| compound | space group | theory | theoretical band gap Eg [eV] | experiment |
|---|---|---|---|---|
| O2 Sn1 | P63/mmc | HSE | 3.16 | O2 Sn1 (phase not stated): band gap = 3.5 eV (approximate value, undoped n-type) |